With r2SCAN on r2SCAN+rVV10 geometries, we obtain for a surface O atom (bonded to 3 Hf, and to Si of the adsorbate; 3.5 Å below the adsorbate-free surface's top heavy atom) beside intact adsorbed SiH3Cl on amorphous HfO2 with 6.7 OH per nm² (coverage 0.84 per nm²) (remark: one small patch, and a learned potential made the glass; at best metastable, as a reacted form is lower) a ground-state Bader charge of O of -1.47 e and a Bader charge of O with the core hole (hole charge included) of -0.89 e.
With r2SCAN on r2SCAN+rVV10 geometries, we obtain for a surface O atom (bonded to H and 2 La; accepting an H bond from O, donating an H bond to Cl; level with the adsorbate-free surface's top heavy atom) beside reacted SiHCl3 (split into Cl2HSi (on O) and Cl (on La)) on hydroxylated hexagonal La2O3(0001), with 10.0 OH per nm² (coverage 0.83 per nm²) (remark: one of several forms of this termination; the surface is metastable, as it has a lower form; other products may be lower; a little less sure, as it converged slowly) a Bader charge of O with the core hole (hole charge included) of -0.83 e.
With r2SCAN meta-GGA, we obtain for a substitutional Ge impurity at the Zr site paired with a substitutional Nb impurity at the Zr site (Ge_Zr–Nb_Zr) in m-ZrO2 (charge -1) an average Bader charge of 2 O atoms 3.0 Å from the defect center of -1.32 e, an O Bader charge (one atom, 3.1 Å from the defect center) of -1.24 e, an O Bader charge (one atom, 3.3 Å from the defect center) of -1.32 e, an O Bader charge (one atom, 3.8 Å from the defect center) of -1.28 e, an average Bader charge of 2 O atoms 3.9 Å from the defect center of -1.31 e and a Zr Bader charge (one atom, 4.3 Å from the defect center) of 2.66 e.
With r2SCAN meta-GGA, we obtain for a substitutional Hf impurity at the Y site paired with a vacant O site (Hf_Y–Va_O) in C-type Y2O3 (charge -1, on the Y site with 6 O at 2.25 to 2.33 Å) (remark: the vacancy's electrons may be shared out unevenly) an O Bader charge (one atom, 3.8 Å from the defect center) of -1.48 e, an Y Bader charge (one atom, 3.9 Å from the defect center) of 2.19 e, an Y Bader charge (one atom, 4.0 Å from the defect center) of 2.21 e, an Y Bader charge (one atom, 4.5 Å from the defect center) of 2.11 e, an Y Bader charge (one atom, 4.6 Å from the defect center) of 2.12 e and an Y Bader charge (one atom, 4.8 Å from the defect center) of 2.10 e.